First-principles data

Formula & Space group & System & Functional & Remark & Calculated E$_{gap}$ [eV] & measured \\
\hline
monoclinic Al$_{4}$Se$_{3}$S$_{3}$ & Cm, monoclinic & -0.5% uniaxial deformation along [001] & evGW0@PBEsol & - & 2.5 & - \\
rhombohedral Sn$_{7}$S$_{5}$SeTe & R3m, rhombohedral & - & r2SCAN & - & 0.0 & - \\
MgY3N & Pm-3m & - & LDA (VWN) & - & 0.0 & - \\
MgBeZn4Se6 & P3m1 & - & HSE06 & - & 2.7 & - \\
trigonal Cd$_{5}$Cu & P$\bar{3}$m1, trigonal & using the Ag$_{5}$Cu cell parameters & r²SCAN+SOC & - & 0.0 & - \\
orthorhombic NbW$_{3}$Mo$_{6}$ & Amm2, orthorhombic & - & r2SCAN & - & 0.0 & - \\
rhombohedral Al$_{5}$As$_{3}$Sb$_{2}$ & R3m, rhombohedral & using the Ga$_{5}$As$_{3}$Sb$_{2}$ cell parameters & PBEsol & - & 0.6 & - \\
orthorhombic Cu$_{2}$SiSe$_{3}$ & Imm2, orthorhombic & - & HISS & doubtful & 1.0 & - \\
monoclinic AlGa$_{3}$N$_{3}$P & Cm, monoclinic & - & HSE06 & - & 0.5 & - \\
monoclinic sodium sulfhydrate & P2$_{1}$/m, monoclinic & - & evGW0@r²SCAN & - & 6.0 & - \\
tetragonal Fe$_{2}$Co & I4/mmm, tetragonal & pressure: 4 GPa & HSE06 & - & 0.0 & - \\
Al5Sb3As2 & Cm & - & PBEsol & - & 1.0 & - \\
trigonal Sc$_{2}$Si & P$\bar{3}$m1, trigonal & - & HISS & - & 0.0 & - \\
tetragonal Sn$_{2}$GeSi & P$\bar{4}$m2, tetragonal & pressure: 8 GPa & r2SCAN & - & 0.4 & - \\
monoclinic Cs$_{2}$KRbAu$_{2}$P$_{2}$ & Pm, monoclinic & pressure: 4 GPa & HSE06 & - & 1.3 & - \\
cubic Be$_{4}$Se$_{3}$O & P$\bar{4}$3m, cubic & -1% uniaxial deformation along [110] & SOGGA11-X & - & 4.4 & - \\
ferroelectric LiTaO3 & R3c & - & HSE06 & - & 4.9 & band gap = 4.7 eV \\
cubic PdTl$_{2}$F$_{6}$ & Fm$\bar{3}$m, cubic & -0.75% uniaxial deformation along [110] & HSE06 & - & 3.1 & - \\
InB3P2Sb2 & Cmm2 & - & HSE06 & - & 0.0 & - \\
rhombohedral HgZn$_{3}$S$_{3}$Se & R3m, rhombohedral & - & B3LYP & - & 1.9 & - \\
Ga2CS & P-4m2 & on the lattice of Al2CS & PBEsol & doubtful: two programs disagree under PBEsol & 0.2 & - \\
trigonal Al$_{3}$N$_{2}$As & P3m1, trigonal & using the Ga$_{3}$N$_{2}$As cell parameters & HSE06 & - & 0.0 & - \\
tetragonal HgZnTe$_{2}$ & P$\bar{4}$m2, tetragonal & (001) in-plane biaxial strain of +3% & GW (G₀W₀@r²SCAN) & - & 0.8 & - \\
cubic argon & Pm$\bar{3}$n, cubic & - & HSE06+D3 & - & 10.0 & Ar (solid): band gap = 14.2 eV (direct) \\
anti-CdI2-type Ti2O & P-3m1 & - & vdW-DF2 & - & 0.0 & - \\
rhombohedral Mg$_{2}$Cd$_{3}$Se$_{5}$ & R$\bar{3}$m, rhombohedral & [1$\bar{1}$00], [11$\bar{2}$0] shear strain component = +1.8% & DD-r²SCANH & - & 1.4 & - \\
CoCuAu8 & Cmmm & - & HSEsol & not the ground state & 0.0 & - \\
trigonal BaTiP$_{2}$S$_{8}$ & P$\bar{3}$, trigonal & - & HSE06 & - & 1.6 & - \\
orthorhombic Ga$_{2}$NSb & Pmc2$_{1}$, orthorhombic & -1.2% uniaxial deformation along [100] & HISS & - & 0.0 & - \\
monoclinic calcium metaniobate & C2/m, monoclinic & (001) in-plane biaxial strain of +0.5% & r²SCAN+D3(BJ)-ATM & - & 4.2 & - \\
monoclinic FeBiTe & P2$_{1}$/c, monoclinic & - & LAK & doubtful: the cells may differ in a second way, such as a distortion that only some of them made, so their differences needn't come from the stated change & 0.5 & - \\
cubic BaPt$_{4}$Cd & F$\bar{4}$3m, cubic & (001) in-plane biaxial strain of -1% & HSE06 & - & 0.0 & - \\